H* + MoCl5* → HCl* + MoCl4* on Si-terminated Mo5Si3(110) by r2SCAN+rVV10//rev-vdW-DF2 (remark: this method puts whole depositions too far uphill; a bond is so stretched that an adsorbate may be little more than its pieces) -> surface reaction energy ΔE, each adsorbate in its own cell 0.90 eV
elementary step TaCl2* + * → TaCl* + Cl* on TaSi2(10-12) with Si termination by rev-vdW-DF2 (remark: this method puts whole depositions too far uphill) -> surface reaction energy ΔE, each adsorbate in its own cell -0.12 eV
cleavage of adsorbed Si2H6 into 2 surface-bound SiH3 fragments on the Si-terminated (210) facet of TiSi (unit cell with b < c < a) by rev-vdW-DF2 (remark: not checked against measurements; an adsorbate has partly split) -> surface reaction energy ΔE, each adsorbate in its own cell -0.09 eV
borophosphosilicate glass (BPSG) with 3 B and 2 P atoms per 14 Si atoms (Si28B6P4O75 cell), reaction Si-O + H2O → Si-OH + H-O of one molecule with one Si-O bond, one bond selected for low product energy, r = 1.65 Å, CN(attacked Si) = 4 O, CN(leaving O) = 1 P + 1 Si, angle at the leaving atom 137° by r2SCAN on r2SCAN+rVV10 geometries (remark: the same calculation in r2SCAN+rVV10 missed its lab check on reaction energies; the glass is a bond-switching model) -> net reaction energy E_rxn (reference: molecule in vacuum and empty glass matrix, negative values favorable) -0.54 eV
reaction between adsorbed cyclo[C(C(CH2)(CH3))CHCHC(CH3)(O)CHCH] and adsorbed O that yields adsorbed cyclo[C(C(CH)(CH3))CHCHC(CH3)(O)CHCH] and OH on Ru(10-11) by RPBE//rev-vdW-DF2 (remark: not checked against measurements) -> surface reaction energy ΔE, each adsorbate in its own cell 0.62 eV
clean (110) facet of W, reaction AcOH → OAc* + H* (by O-H scission; AcOH = acetic acid), lateral cell area: 1.13 nm² by RPBE//r2SCAN+rVV10 (remark: not checked against measurements) -> reaction energy with the products still adsorbed, referenced to the separated reactants -1.81 eV
Si40C44H60 model of a-SiC:H at 42 at% H, reaction Si-C + H2 → Si-H + H-C of one molecule with one Si-C bond, at one 2.1 Å bond picked for a low product, with the attacked Si bonded to 4 C, and the leaving C to 4 Si at angles of 98°, 109° and 128° to the bond by rev-vdW-DF2 on r2SCAN+rVV10 geometries (remark: the same calculation in r2SCAN+rVV10 missed its lab check on reaction energies; the glass is a bond-switching model) -> net reaction energy E_rxn (reference: molecule in vacuum and empty glass matrix, negative values favorable) -0.65 eV
β-Si3N4(0001) surface terminated with 6.0 OH nm⁻² and 6.0 NH nm⁻², reaction O-H* + HfCp2Cl2 → O-Hf(C5H5)2Cl* + HCl (HfCp2Cl2 = dichlorobis(cyclopentadienyl)hafnium), lateral cell area: 1.50 nm² by HSE06-D3(BJ)//r2SCAN+rVV10 (remark: not checked against measurements; the slab has a lower form) -> reaction energy with the products still adsorbed, referenced to the separated reactants -0.40 eV, overall energy change of reaction from isolated reactants to isolated products 0.00 eV, overall reaction energy, separated reactants to separated products (annealed surface) -0.42 eV, reaction energy for desorption of the gaseous product 0.40 eV
Ta(CH2)* ⟶ Ta* + CH2* dissociation on the Al-terminated (110) facet of Al3Ta by rev-vdW-DF2 (remark: this method puts whole depositions too far uphill) -> surface reaction energy ΔE, each adsorbate in its own cell 0.68 eV
reaction MoHOF3* + H* → MoOF3* + H2* on the Mo(110) surface by r2SCAN+rVV10//rev-vdW-DF2 (remark: this method puts whole depositions too far uphill) -> surface reaction energy ΔE, each adsorbate in its own cell 0.45 eV
methylated amorphous SiO2 as a model for SiOCH, with 2.8 Si–CH3 nm⁻² and 1.4 OH nm⁻², reaction OH* + Hacac → acac* + H2O (Hacac = acetylacetone (enol)), lateral cell area: 1.45 nm² by r2SCAN+rVV10 (remark: not checked against measurements; one patch of a glass that a learned potential made; the slab may have a lower form) -> reaction energy with the products still adsorbed, referenced to the separated reactants 0.17 eV, overall energy change of reaction from isolated reactants to isolated products 0.31 eV, reaction energy for desorption of the gaseous product 0.14 eV
bond scission in adsorbed HCN yielding CH* + N* on the Hf/N termination of HfN(100) by optB88-vdW//rev-vdW-DF2 (remark: not checked against measurements; the program warned about an electronic state) -> surface reaction energy ΔE, each adsorbate in its own cell 1.89 eV
SiHCl2* dissociation to SiCl2* + H* over the hexagonal MoSi2(10-11) surface with Si termination by r2SCAN+rVV10//rev-vdW-DF2 (remark: not checked against measurements) -> surface reaction energy ΔE, each adsorbate in its own cell -0.87 eV
CCHCHCHC(ad) → CCHCHCC(ad) + H(ad) on Al/Ni-terminated NiAl(110) precovered with 8.5 × 10¹⁴ O atoms/cm², simulation cell of 0.94 nm² in the surface plane by rev-vdW-DF2 (remark: not checked against measurements; the layer rearranges into a higher form than its reference, and a lower one may exist) -> surface reaction energy ΔE, each adsorbate in its own cell 1.35 eV
amorphous Al2O3 with 7.2 OH per nm², reaction O-H* + MoO2Cl2 → O-MoO2Cl* + HCl at a full inhibitor layer of butyltrihydroxysilane (bound by Si(nBu)(OH)3 + OH* → SiC4H11O3* + H2O; 3.6 per nm²), less one molecule per cell,, 1.11 nm² cell by HSE06-D3(BJ)//r2SCAN+rVV10 (remark: not checked against measurements; one patch of a glass that a learned potential made; the slab has a lower form) -> reaction energy with the products still adsorbed, referenced to the separated reactants -0.88 eV
reaction Ta(NH3)Cp(CO)* → TaCp(CO)* + NH3* on N-terminated ε-TaN(10-11) by rev-vdW-DF2 (remark: this method puts whole depositions too far uphill) -> surface reaction energy ΔE, each adsorbate in its own cell -0.93 eV
a-SiN:H ([H] = 20 at.%, cell composition Si44N62H26), reaction Si-H + HF → Si-F + H2 of one molecule with one Si-H bond, at one 1.48 Å bond selected for a low transition-state energy, attacked Si coordinated by H (1.48 Å) and three N (1.69, 1.72 and 1.78 Å), leaving H by 1 Si by r2SCAN+rVV10 (remark: this method missed its lab check on reaction energies; the glass is a bond-switching model) -> energy change on reaction (starting from the free gas and the empty glass, by-product lost to the gas phase, negative if energetically favoured) -1.57 eV
the reaction cyclo[CH(SiCl)CHCHCHCH]* → cyclo[CH(Si)CHCHCHCH]* + Cl* on Si-terminated MnP-type RhSi(011) (axes b < a < c) by r2SCAN+rVV10//rev-vdW-DF2 (remark: not checked against measurements) -> surface reaction energy ΔE, each adsorbate in its own cell 0.26 eV
the reaction Rh(EtCp)(cod)* + O* → Rh(cyclo[CH2CH2CHCHCH2CHCHCH])(EtCp)* + OH* on Rh(211), cod: 1,5-cyclooctadiene by r2SCAN+rVV10//rev-vdW-DF2 (remark: this method puts whole depositions too far uphill; the slab's lower magnetic state isn't used) -> surface reaction energy ΔE, each adsorbate in its own cell -1.28 eV
OH-terminated amorphous Ta2O5 (4.7 OH nm⁻²), reaction O-H* + Hf(OtBu)4 → O-Hf(OtBu)3* + tBuOH (Hf(OtBu)4 = tetrakis(tert-butoxo)hafnium), lateral cell area: 1.27 nm² by HSE06-D3(BJ)//r2SCAN+rVV10 (remark: not checked against measurements; one patch of a glass that a learned potential made; the slab has a lower form) -> reaction energy with the products still adsorbed, referenced to the separated reactants -2.42 eV, overall energy change of reaction from isolated reactants to isolated products -1.55 eV, reaction energy for desorption of the gaseous product 0.88 eV
amorphous Al3O3N, reaction Al-O + H2O → Al-OH + H-O of one molecule with one Al-O bond, at one 1.72 Å bond picked as typical, with the attacked Al bonded to 3 O and 1 N, and the leaving O to 3 Al at angles of 109° and 144° to the bond by r2SCAN on r2SCAN+rVV10 geometries (remark: the same calculation in r2SCAN+rVV10 missed its lab check on reaction energies; a learned potential made the glass; other bonds change too; the search is unsure in glasses with a metal; the attacked bond doesn't fully break; includes a lasting rearrangement of the glass) -> net reaction energy E_rxn (reference: molecule in vacuum and empty glass matrix, negative values favorable) 1.09 eV
dissociation of BHOC(CF3)(CHC(CF3)(O))* into hfac* and BH* on the Cu(111) surface, hfac: hexafluoroacetylacetonate by rev-vdW-DF2 (remark: not checked against measurements) -> surface reaction energy ΔE, each adsorbate in its own cell 0.84 eV
OH-terminated amorphous HfO2 (6.7 OH nm⁻²), reaction O-H* + Hf(MeCp)2Me2 → O-Hf(MeCp)Me2* + MeCpH (Hf(MeCp)2Me2 = dimethylbis(methylcyclopentadienyl)hafnium) at a full inhibitor layer of bis(dimethylamino)dimethylsilane (bound by SiMe2(NMe2)2 + H* → SiC4H12N* + C2H7N; 1.7 per nm²), lateral cell area: 1.19 nm² by ωB97M-V//r2SCAN+rVV10 (remark: not checked against measurements; a surface atom is drawn up, over an unknown barrier; one patch of a glass that a learned potential made) -> reaction energy with the products still adsorbed, referenced to the separated reactants 1.77 eV, overall energy change of reaction from isolated reactants to isolated products 1.40 eV
hydrogen-passivated (2×1) reconstruction of the silicon (001) surface, outside the reaction site, reaction SiH2Cl* + H* → SiH2* + HCl(g) (elimination from an adsorbed fragment; the group's Cl leaves with the other site's H, and its Si atom bonds to that site) at the two atoms of one dimer (Si-SiH2Cl and Si-H), 2.36 nm² slab cell by ωB97M-V//r2SCAN+rVV10 (remark: not checked against measurements) -> energy of reaction to the separated products 2.30 eV, surface reaction energy excluding product desorption 2.06 eV, energy cost of desorbing the gaseous product from the surface 0.24 eV